Computed values

Calculations on monoclinic BaInNi [P21/m] with r2SCAN+rVV10 yield a states at the Fermi level of 0.64 per eV per atom.